With PET-OMat-S (machine-learned potential), we obtain for the (11-20) surface of TiMoN2 (P-3m1) (9.9 Å film) a surface energy of 1.99 J m⁻².
Calculations on the (001) surface of SRO (Pnma) (5.5 Å film) with DFT (PBEsol) yield a surface energy of 1.14 J m⁻².
Calculations on the (010) surface of orthorhombic zinc monoantimonide (11.5 Å film) with DFT (PBE) (remark: doubtful: it includes the strain energy of another functional's geometry) yield a surface energy of 0.31 J m⁻².
Calculations on the (110) surface of Rb4HCl3 (P4/mmm) (6.5 Å film) with DFT (PBEsol) yield a surface energy of 0.11 J m⁻².